DFT results

crystal; space group; system; theory; density of states within about 0.2 eV of the Fermi level [states/eV per atom]; spin polarisation near the Fermi level [%]; largest spin moment on one atom [μB]
Fe5Co3 intermetallic; Im-3m; biaxially strained by +1.6% in the (001) plane; WC; 0.494; -32.04; 2.691